Simulation summary

According to r2SCAN+rVV10, hexagonal boron nitride (0001)/cubic copper(I) iodide (110) has a work per unit area to separate the interface into two free surfaces of 0.198 J/m2, a minimum interfacial distance of 3.50 angstrom and a potential step due to the interface dipole of 0.0149 eV.
At the r2SCAN+rVV10 level, rhombohedral strontium cyanamide (011̄2)/tetragonal xenon difluoride (101) shows a work per unit area to separate the interface into two free surfaces of 0.338 J/m2, a minimum interfacial distance of 2.56 angstrom and a potential step due to the interface dipole of -0.634 eV.
According to r2SCAN+rVV10, orthorhombic Pd₃S (110)/titanium disilicide (111) (Fddd) has a work per unit area to separate the interface into two free surfaces of 3.36 J/m2, a minimum interfacial distance of 2.29 angstrom and a work function of the film minus that of the substrate of 0.327 eV.
At the r2SCAN+rVV10 with HSE06 band edges level, monolayer gallium selenide/ruthenium (112̄0) (remark: the sheet didn't stay whole; this method failed a lab check: a barrier's change between two contacts, against spectra) shows an n-type SBH of 1.00 eV and a p-type SBH of 1.98 eV.
According to r2SCAN+rVV10 with HSE06 band edges, the strontium (111)/strontium hafnate (001) (orthorhombic perovskite type) interface has an n-type SBH of 0.851 eV.
At the r²SCAN level, 2H delafossite AgAlO₂ shows a total magnetic moment per atom of 0.00 μB per atom.
At the r2SCAN+rVV10 with HSE06 band edges level, the fcc copper (111)/orthorhombic yttrium borate (100) interface (remark: this method failed a lab check: a barrier's change between two metals on one substrate) shows an n-type SBH of 3.22 eV and a p-type SBH of 3.90 eV.
According to r2SCAN+rVV10 with HSE06 band edges, I41/amd Mg2NF(001) on Pm-3m BaSnO3(100) has a VBO (film relative to the substrate) of 1.09 eV and a CBO (film relative to the substrate) of 2.18 eV.
At the r2SCAN+rVV10 level, bcc molybdenum (110)/ferroelectric orthorhombic zirconia (100), lattice match 3 shows a minimum interfacial distance of 2.01 angstrom and a potential step due to the interface dipole of 0.202 eV.
According to r2SCAN+rVV10 with HSE06 band edges, I41/amd Mg2NF(001) on F-43m GaAs(110) has a VBO (film relative to the substrate) of -1.02 eV and a CBO (film relative to the substrate) of 1.35 eV.
At the r2SCAN+rVV10 level, P-3m1 Ho2O2Se(0001) on R-3c AlF3(10-11) shows a work per unit area to separate the interface into two free surfaces of 1.29 J/m2, a minimum interfacial distance of 1.82 angstrom and a potential step due to the interface dipole of -3.35 eV.
According to r2SCAN+rVV10 with HSE06 band edges, tetragonal BST50 (110) [perovskite (100)] on cubic cadmium sulfide (110) has a VBO (film relative to the substrate) of -1.45 eV and a CBO (film relative to the substrate) of -0.257 eV.
At the r2SCAN+rVV10 level, rock-salt gadolinium antimonide (100)/trigonal SrMg₂N₂ (0001) shows a minimum interfacial distance of 2.35 angstrom and a potential step due to the interface dipole of 1.93 eV.
According to r2SCAN+rVV10, trigonal BaMg₂Sb₂ (0001)/rhombohedral yttrium oxyfluoride (0001) has a work per unit area to separate the interface into two free surfaces of 0.474 J/m2, a minimum interfacial distance of 1.99 angstrom and a potential step due to the interface dipole of 1.33 eV.
According to r²SCAN, Mo₃Y deposited on a-Al₂O₃ (remark: a learned potential made the glass) has a work function of the separated electrode of 2.93 eV and an unrelaxed work of separation of 3.15 J/m2.
According to r2SCAN+rVV10, cubic germanium (110)/L-Mg₂NF (001), lattice match 3 has a work per unit area to separate the interface into two free surfaces of 0.743 J/m2, a minimum interfacial distance of 2.04 angstrom and a potential step due to the interface dipole of 1.91 eV.
At the r2SCAN+rVV10 with HSE06 band edges level, tetragonal K₂MgH₄ (001) on cubic barium stannate (110), lattice match 4 shows a VBO (film relative to the substrate) of 2.51 eV and a CBO (film relative to the substrate) of 4.53 eV.
According to HSE06+SOC, the In₀.₅₆₂₅Al₀.₃₁₂₅Ga₀.₁₂₅As/InAs₁₋ₓPₓ (x = 0.5625) heterojunction on InP(001) has a CBO (second layer relative to the first layer) of -0.183 eV, a VBO (first layer relative to the second layer) of 0.0108 eV, a calculated E_g(first layer) of 1.07 eV and a calculated E_g(second layer) of 0.896 eV.
At the r2SCAN with hybrid band edges level, amorphous Ta0.5Tm0.5O1.71N0.19 on 4H-SiC (remark: a learned potential made the glass; 4f levels left out) shows a valence band offset (VBO, barrier for holes from the semiconductor into the insulator) of 1.85 eV.
At the r2SCAN+rVV10 level, orthorhombic cobalt monoboride (210)/monoclinic alumina (100) (remark: this method failed a lab check: work of separation) shows a work per unit area to separate the interface into two free surfaces of 0.746 J/m2.
At the r2SCAN+rVV10 with HSE06 band edges level, the gold (111)/magnesium gallate (001) (spinel type) interface shows an n-type SBH of 2.29 eV.
According to r2SCAN+rVV10, Fm-3m Ag(111) on P-3m1 SnS2(0001) (remark: this method failed a lab check: work of separation) has a work per unit area to separate the interface into two free surfaces of 0.788 J/m2.
At the r2SCAN+rVV10 with HSE06 band edges level, Pm-3m BaSnO3(100) on P63/mmc InGaO3(11-20) shows a VBO (film relative to the substrate) of -0.137 eV and a CBO (film relative to the substrate) of -0.849 eV.
According to r2SCAN+rVV10 with HSE06 band edges, tetragonal Ca₄As₂O (001) on monoclinic hafnium oxide (111̄) has a VBO (film relative to the substrate) of 3.40 eV and a CBO (film relative to the substrate) of -0.403 eV.